{"compound": "Cu solutes at the symmetric Σ3 (111)[1-10] tilt boundary in bcc W", "system": "interstitial site, solute coverage 2.87 atoms/nm²", "method": "r²SCAN + Landauer transport", "remark": "this method missed its lab check on pure metals' clean boundaries; may not be converged", "change in specific resistance relative to the clean grain boundary [fΩ m²]": -0.28, "areal resistance [fΩ m²]": 1.19, "mean reflection coefficient for electrons [%]": 50.2, "areal Landauer conductance [×10¹⁵ S/m²]": 0.4208}
{"compound": "Cl impurity in the coherent twin boundary (Σ3 [1-10](111) symmetric tilt) of FCC Rh", "system": "substitutional at Rh site, 1.33 solute atoms/nm²", "method": "r²SCAN + Landauer transport", "remark": "this method missed its lab check on pure metals' clean boundaries; may not be converged", "change in specific resistance relative to the clean grain boundary [fΩ m²]": 0.0818, "areal resistance [fΩ m²]": 0.155, "mean reflection coefficient for electrons [%]": 25.6, "areal Landauer conductance [×10¹⁵ S/m²]": 1.646}
{"compound": "Ag on the Ni site at the Σ3 (111)[1-10] symmetric tilt grain boundary of CsCl-type NiAl", "system": "solute coverage 7.04 atoms/nm²", "method": "LAK + Landauer transport", "remark": "the same calculation in r2SCAN missed its lab check on pure metals' clean boundaries; may not be converged", "change in specific resistance relative to the clean grain boundary [fΩ m²]": 0.607, "areal resistance [fΩ m²]": 1.32, "mean reflection coefficient for electrons [%]": 58.8, "areal Landauer conductance [×10¹⁵ S/m²]": 0.4440}
{"compound": "zinc at the symmetric [1-10] tilt boundary Σ3 (112) of fcc iridium", "system": "substitutional at Ir site, 2.76 solute atoms/nm²", "method": "PBEsol with spin–orbit coupling + Landauer transport", "remark": "the same calculation in r2SCAN missed its lab check on pure metals' clean boundaries; may not be converged", "change in specific resistance relative to the clean grain boundary [fΩ m²]": 0.21, "areal resistance [fΩ m²]": 0.811, "mean reflection coefficient for electrons [%]": 60.7, "areal Landauer conductance [×10¹⁵ S/m²]": 0.7476}
{"compound": "tin-containing Σ = 7 (321)[-111] symmetrical tilt boundary in body-centred cubic Mo", "system": "substitutional at Mo site, 2.69 solute atoms/nm²", "method": "LAK + Landauer transport", "remark": "the same calculation in r2SCAN missed its lab check on pure metals' clean boundaries; may not be converged", "change in specific resistance relative to the clean grain boundary [fΩ m²]": 0.197, "areal resistance [fΩ m²]": 0.998, "mean reflection coefficient for electrons [%]": 53.3, "areal Landauer conductance [×10¹⁵ S/m²]": 0.5343}
{"compound": "substitutional Ni on the Al site of the Σ9(221)[1-10] symmetric tilt grain boundary in CsCl-type RuAl", "system": "solute coverage 1.25 atoms/nm²", "method": "r²SCAN + Landauer transport", "remark": "this method missed its lab check on pure metals' clean boundaries; may not be converged", "change in specific resistance relative to the clean grain boundary [fΩ m²]": 0.151, "areal resistance [fΩ m²]": 1.00, "mean reflection coefficient for electrons [%]": 58.0, "areal Landauer conductance [×10¹⁵ S/m²]": 0.5792}
{"compound": "Zn at the interface of a Σ13 (510)[001] symmetric tilt bicrystal of fcc Cu", "system": "substitutional at Cu site, 3.07 solute atoms/nm²", "method": "LAK + Landauer transport", "remark": "the same calculation in r2SCAN missed its lab check on pure metals' clean boundaries; may not be converged", "change in specific resistance relative to the clean grain boundary [fΩ m²]": 0, "areal resistance [fΩ m²]": 0.116, "mean reflection coefficient for electrons [%]": 11.5, "areal Landauer conductance [×10¹⁵ S/m²]": 0.9968}
{"compound": "B at the (20-21)[1-210] symmetric tilt grain boundary in hcp Ru", "system": "interstitial, 1.39 solute atoms per nm²", "method": "r²SCAN + Landauer transport", "remark": "this method missed its lab check on pure metals' clean boundaries; may not be converged", "change in specific resistance relative to the clean grain boundary [fΩ m²]": -0.018, "areal resistance [fΩ m²]": 0.448, "mean reflection coefficient for electrons [%]": 40.2, "areal Landauer conductance [×10¹⁵ S/m²]": 0.8979}